Formula & Space group & System & Functional & Remark & Result & experiment \\
\hline
cinnabar-type HgTe & - & (10-10) facet, 11.0 Å thick & HSE06@PBE & - & computed lowest direct band-gap energy E$_{dir}$ 1.427 eV & bulk HgTe (zincblende, F-43m): band gap = 0.0 eV (298 K, zero-gap, direct) \\
Hg$_{3}$Se$_{2}$Te & Imm2, orthorhombic & (010) facet, 13.6 Å thick & PBE & - & surface energy γ 0.14 J m⁻² & - \\
Al$_{6}$ZrHf & I4mm, tetragonal & - & PET-OMAD-S (machine-learned potential) & - & modulus of rigidity (Hill average) 72.46 GPa; polycrystalline Young's modulus (Hill) 174.8 GPa; single-crystal elastic constant C11 182.8 GPa; single-crystal elastic constant C12 66.13 GPa; single-crystal elastic constant C13 55.03 GPa; single-crystal elastic constant C33 174.1 GPa & - \\
MnBaGe & P4/nmm, tetragonal & (100) facet, 5.9 Å thick & LDA & doubtful: this method may have relaxed the cell to another structure than the given one & net magnetic moment μ 0.38 μB per atom & - \\
WN & P63mc & (10-10) surface, 10.0 Å film & PBEsol & - & electron work function 4.88 eV & WN (phase not stated): work function = 5 eV \\
TiZrN$_{2}$ & P4/mmm, tetragonal & - & PBEsol & - & lattice parameter a 3.115 Å; unit-cell edge length c 4.395 Å; density 6.505 g/cc; avg. NN distance r$_{NN}$ 2.198 Å; minimum distance between any two atoms 2.198 Å & - \\
Sr2AuC & Cmcm & (001) surface, 12.5 Å film & PBEsol & - & surface energy γ 0.57 J m⁻² & - \\
HfPtS2Se2 & Pm & sheet, 1 layer & PBE+D3(BJ) & - & electron effective mass 0.42 m₀ & - \\
TaTe2 & - & sheet & LDA & doubtful & near-Fermi-level density of states (DOS, window half-width ≈ 0.4 eV) 0.755 states/eV per atom & - \\
Mo$_{2}$S$_{3}$Se & P-3m1, trigonal & chlorine replacing selenium, on 1 of 6 sublattice sites & PBE+D3(BJ) & doubtful & net μ$_{spin}$ per cell 0.249 μ_B; largest single-site spin moment (m$_{max}$) 0.056 μ_B & - \\
AlInN$_{2}$ & P3m1, trigonal & (11-20) facet, 9.9 Å thick & PBEsol & - & EA 4.31 eV & - \\
KCsBr$_{2}$ & P-3m1, trigonal & - & PBE+D3(BJ) & doubtful: it includes the strain energy of another functional's geometry & ΔH$_{f}$ -1.94 eV/atom & - \\
GaHf$_{2}$Sb$_{3}$ & P-4m2, tetragonal & neutral vacant antimony site (9-fold site), calculated in a cell of 24 atoms & PBE & - & near-Fermi-level density of states (DOS, window half-width ≈ 0.4 eV) 0.442 states/eV per atom & - \\
sudovikovite (PtSe$_{2}$) & - & 2D slab, 1-layer & r2SCAN & - & E$_{vac}$ − E$_{VBM}$ 5.95 eV & - \\
WMoCr$_{2}$N$_{4}$ & Fmm2, orthorhombic & - & LAK & doubtful & near-Fermi-level density of states (DOS, window half-width ≈ 0.4 eV) 0.673 states/eV per atom & - \\
beta-Sn & I41/amd & (101) surface, 22.7 Å film & PBEsol & - & surface energy γ 0.56 J m⁻² & Sn (I41/amd): mean surface energy = 0.685 J/m² (in Sn vapour, wire stretching) \\
Zn$_{4}$SSe$_{2}$Te & P3m1, trigonal & - & r2SCAN+rVV10 & - & computed bandgap 0.76 eV & - \\
rutile GeO2 & P42/mnm & neutral F interstitial, 24-atom cell, Ge-rich & LDA & doubtful: it includes the strain energy of another functional's geometry & formation enthalpy 2.38 eV & - \\
MoN & P6$_{3}$/mmc, hexagonal & oxygen replacing nitrogen, on 1 of 16 sublattice sites & PBEsol & - & near-Fermi-level density of states (DOS, window half-width ≈ 0.4 eV) 0.457 states/eV per atom & - \\
W$_{2}$Nb$_{3}$Ta$_{3}$ & Pmmm, orthorhombic & - & optB88-vdW & - & near-Fermi-level density of states (DOS, window half-width ≈ 0.4 eV) 1.107 states/eV per atom; enthalpy of mixing ΔH$_{mix}$ from the Pmmm end members Ta$_{3}$W$_{5}$ and Ta$_{3}$Nb$_{5}$ 10.11 meV atom⁻¹ & - \\
Al$_{6}$CuRu$_{5}$ & Cmmm, orthorhombic & neutral vacant aluminum site (next to 6 Al and 8 Ru), 24-atom supercell, elemental reference states & SevenNet-l3i5 (machine-learned potential) & - & formation enthalpy 4.33 eV & - \\
PbSi$_{4}$Ge$_{5}$ & Cm, monoclinic & neutral vacant germanium site (site 4 of 5), 30-atom supercell, elemental reference states & LDA & doubtful: it includes the strain energy of another functional's geometry & formation enthalpy 3.02 eV & - \\
Pt$_{2}$GeSi & Pmn2$_{1}$, orthorhombic & (100) facet, 5.4 Å thick & PBEsol & - & surface energy γ 1.53 J m⁻² & - \\
E-phase NiTiSi & - & - & PBEsol & - & near-Fermi-level density of states (DOS, window half-width ≈ 0.4 eV) 0.533 states/eV per atom & - \\
SnVSe$_{4}$ & P2/m, monoclinic & 2D slab, 2-layer stack & LDA & - & net magnetic moment μ 0.12 μB per atom & - \\
3R-TaS$_{2}$ & - & 2D slab, 1-layer & PBE+D3(BJ) & - & near-Fermi-level density of states (DOS, window half-width ≈ 0.2 eV) 0.747 states/eV per atom & - \\
WC-type NbN & - & (11-20) facet, 5.9 Å thick & rev-vdW-DF2 & - & near-Fermi-level density of states (DOS, window half-width ≈ 0.2 eV) 0.619 states/eV per atom & - \\
MoW$_{5}$ & Cmmm, orthorhombic & (010) facet, 4.5 Å thick & PBE & - & avg. NN distance r$_{NN}$ 2.615 Å; geometric slab thickness excluding atomic radii 2.156 Å; minimum distance between any two atoms 2.548 Å & - \\
Cr$_{2}$CdSe$_{4}$ & I4$_{1}$/amd, tetragonal & iron replacing cadmium, on 1 of 4 sublattice sites & mBJ & - & net μ$_{spin}$ per cell 28 μ_B; largest single-site spin moment (m$_{max}$) 3.494 μ_B & - \\
Sn$_{4}$Cu & Ccce, orthorhombic & (110) facet, 5.7 Å thick & AM05 & doubtful & near-Fermi-level density of states (DOS, window half-width ≈ 0.2 eV) 0.409 states/eV per atom & - \\
SrTe & - & (110) film, about 9 Å thick, with Pb for the outermost Sr & PBE & - & EA 4.20 eV & - \\
NiCoFe & I4mm, tetragonal & (100) facet, 4.9 Å thick & PBEsol & - & net magnetic moment μ 1.69 μB per atom & - \\